| formula | space group | system | functional | remark | result |
|---|---|---|---|---|---|
| α-quartz silicon(IV) oxide | P3<sub>2</sub>21 | Os<sub>Si</sub>, charge +2, spin 1, about C2 symmetry, nucleus: O with 2 Si at 1.59 to 1.64 Å, 3.52 Å from the atom with the most spin, mean of 2 alike | PBEsol on HSE06 geometries | the ground state is unsure | a<sub>iso</sub>(¹⁷O) -0.96 MHz; ¹⁷O dipolar hyperfine coupling T (A∥ = a<sub>iso</sub> + 2T) -0.56 MHz; ¹⁷O quadrupolar coupling constant C<sub>Q</sub> -4.95 MHz; Voronoi spin population of the atom 0.005 electrons |
| monoclinic hafnium dioxide | P2<sub>1</sub>/c | Nb<sub>Hf</sub>-Lu<sub>Hf</sub> complex, charge -1, spin 1/2, about C1 symmetry, nucleus: O with 1 Hf at 2.01 Å, 1 Nb at 2.02 Å and 1 Lu at 2.25 Å, 2.02 Å from the atom with the most spin | r2SCAN on HSE06 geometries | in a test radical the isotropic part was over 25% off the all-electron value | a<sub>iso</sub>(¹⁷O) -0.57 MHz; ¹⁷O dipolar hyperfine coupling T (A∥ = a<sub>iso</sub> + 2T) -4.48 MHz |